Calculated properties

## the reaction Co(CO)3(NO)* → Co(CO)2(NO)* + CO* on Co(0001)
r2SCAN+rVV10//rev-vdW-DF2 results
remark: this method puts whole depositions too far uphill; a ligand is bound by another atom than usual
reaction energy E_rxn, non-interacting separate adsorbates: -0.28 eV